The reaction Si-H* + Hf(NMe2)4 → Si-Hf(NMe2)3* + HNMe2 (Hf(NMe2)4 = tetrakis(dimethylamido)hafnium) on Si0.5Ge0.5(100)-(2×1), with one H on each dimer atom (1.22 nm² cell) was studied in rev-vdW-DF2//r²SCAN+rVV10 (remark: r2SCAN+rVV10 missed its lab check on barriers; a lower path may exist; one random arrangement of the alloy), where its activation barrier (from the adsorbed state) equals 0.50 eV and its transition-state energy (relative to the separated reactants) equals -0.13 eV.

Within r²SCAN+rVV10, the reaction Si-H* + SiH3Cl → Si-SiH3* + HCl on H-terminated Si(110) (one H per top-layer Si atom) (supercell area of 1.25 nm²) (remark: this method missed its lab check on barriers) is found to have an activation barrier (from the adsorbed state) of 2.24 eV and a transition-state energy (relative to the separated reactants) of 2.03 eV.

The reaction CHO2* + H2 → HCOOH + H* at a full inhibitor layer of HCOOH (bound by HCOOH + OH* → CHO2* + H2O; 1.4 per nm²) on amorphous SiO<sub>2</sub> with a methylated surface, used as a model of SiOCH, having 2.8 Si-CH<sub>3</sub> and 1.4 OH per square nanometer (supercell area of 1.45 nm²) was studied in r²SCAN+rVV10 (remark: this method missed its lab check on layers' densities and losses; one patch of a glass that a learned potential made; the slab may have a lower form), where its activation barrier (from the adsorbed state) equals 1.82 eV, its transition-state energy (relative to the separated reactants) equals 1.74 eV, its reaction energy (from the separated reactants to the adsorbed products) equals 0.72 eV, its reaction energy (from the separated reactants to the separated products) equals 1.05 eV and its desorption energy of the gaseous product equals 0.33 eV.

Within HSE06-D3(BJ)//r²SCAN+rVV10, the reaction C2H3O2* + H2 → AcOH + H* at a full inhibitor layer of acetic acid (bound by AcOH + OH* → C2H3O2* + H2O; 4.1 per nm²) on amorphous TiO2 with 4.1 OH per nm² (1.46 nm² cell) (remark: r2SCAN+rVV10 missed its lab check on layers' densities and losses; a higher saddle may lie on the way; one patch of a glass that a learned potential made) is found to have an activation barrier (from the adsorbed state) of 1.64 eV and a transition-state energy (relative to the separated reactants) of 1.55 eV.

The reaction N-WF5* + NH3 → N-WF4(NH2)* + HF (co-reactant's ligand exchange; following N-H* + WF6 → N-WF5* + HF; the grafted W is bonded to one N of the surface; one surface proton has also moved) on β-Si3N4(0001) with 6.0 NH2 and 6.0 NH per nm² (1.50 nm² cell) was studied in HSE06-D3(BJ)//r²SCAN+rVV10 (remark: r2SCAN+rVV10 missed its lab check on barriers), where its activation barrier (from the adsorbed state) equals 0.79 eV, its transition-state energy (relative to the separated reactants) equals 0.37 eV, its reverse barrier (from the adsorbed products) equals 0.30 eV and its overall barrier (largest rise from any state to a later one, desorption included) equals 1.01 eV.

The reaction W(CO)6 → W(CO)5* + CO on amorphous Al<sub>2</sub>O<sub>3</sub> surface with an OH density of 7.2 nm⁻² (supercell area of 1.11 nm²) was studied in ωB97M-V//r²SCAN+rVV10 (remark: r2SCAN+rVV10 missed its lab check on barriers; includes a surface proton's move; one patch of a glass that a learned potential made; other bonds change too; the slab has a lower form), where its activation barrier (from the adsorbed state) equals 1.44 eV.

The reaction SiH2Cl2(g) → SiHCl2* + H* (dissociative adsorption) at the two atoms of one dimer (bare Si and bare Si) on clean Si0.75Ge0.25(001)-2×1, strained to the lattice of Si (−1.0%) (2.36 nm² cell) was studied in rev-vdW-DF2//r²SCAN+rVV10 (remark: r2SCAN+rVV10 missed its lab check on barriers; one random arrangement of the alloy), where its activation barrier (from the adsorbed state) equals 0.36 eV, its transition-state energy (relative to the separated reactants) equals -0.01 eV, its reverse barrier equals 2.18 eV and its overall barrier (largest rise from any state to a later one) equals 0.36 eV.

Within r²SCAN+rVV10, the reaction ZrCl4 → ZrCl3* + Cl* at a full inhibitor layer of butanethiol (bound by BuSH → C4H9S* + ½ H2; 5.6 per nm²), less one molecule per cell, on bare TiN(100) surface (supercell area of 1.78 nm²) (remark: not checked against measurements; an unconfirmed saddle; its electronic state is in doubt; the inhibitors move aside, over an unknown barrier; the reference layer relaxed to a lower form) is found to have an activation barrier (from the adsorbed state) of 1.09 eV.